DFT results

Task: estimate the r²SCAN+rVV10 result for orthorhombic KLiWCl6 (No. 47).
Answer: magnetic moment 0.00 μB/atom